Mn<sub>2</sub>CrSe<sub>3</sub>S (Cm); r²SCAN; electric field gradient (EFG) V<sub>zz</sub> at chromium nuclei: 1.03 ×10²¹ V/m²; electric field gradient asymmetry η at the chromium nucleus: 0.48; absolute value of the nuclear quadrupole coupling constant of chromium: 3.75 MHz; highest zero-field quadrupole resonance frequency of the Cr nuclei: 1.95 MHz; electric field gradient (EFG) V<sub>zz</sub> at sulfur nuclei: 3.51 ×10²¹ V/m²; electric field gradient asymmetry η at the sulfur nucleus: 0.50